DFT results

Calculations on an isolated sheet of C<sub>2</sub>F<sub>3</sub>Sc<sub>4</sub> with r2SCAN-L yield a N(E) within ~0.4 eV of E<sub>F</sub> of 0.301 states/eV per atom. With r2SCAN meta-GGA, we obtain for the (101) surface of Ti2VGe2 (P4/mbm) (6.2 Å film) a calculated band gap E<sub>g</sub> of 0.00 eV. With HSE06 hybrid DFT, we obtain for Ca<sub>2</sub>H<sub>6</sub>Ru (Fm-3m) a mean atomic volume of 10.3 Å³ per atom. Calculations on a Cs<sub>2</sub>MgSnTe<sub>4</sub>(100) slab (I-42m) (4.5-Å-thick slab) with PET-MAD-S 1.6+D3(BJ) (machine-learned potential) yield a surface energy γ of 0.27 J m-2. Calculations on the (010) surface of HgZnSSe (Pm) (18.1 Å film) with r2SCAN meta-GGA yield an electron affinity of 4.57 eV. Calculations on CaCuGe<sub>2</sub>Pt (I-4m2) with r2SCAN+SOC (remark: doubtful: it includes the strain energy of another functional's geometry) yield a heat of formation of -0.59 eV atom⁻¹. With PBEsol+DMFT, we obtain for Co<sub>8</sub>Ge (I4/mmm) a maximum dynamically screened moment of a d shell in the paramagnetic state of 0.753 μ_B and a maximum equal-time d-shell moment of 1.593 μ_B. With GGA-PBEsol, we obtain for a W substitutional on Sc (next to 2 As, 3 Sb and 1 Te) in AsSb<sub>2</sub>Sc<sub>4</sub>Te (P2/m) (substitution level 1/16) an energy of substitution of 4.30 eV.